Zn2CdSSe2 (space group No. 119) was studied in r2SCAN+D4, where its cell volume per atom equals 23.2 Å³ per atom.

Within PBEsol+D3(BJ), Lu4SiCCl4 (space group P2/m) is found to have an E_f of -1.58 eV atom⁻¹.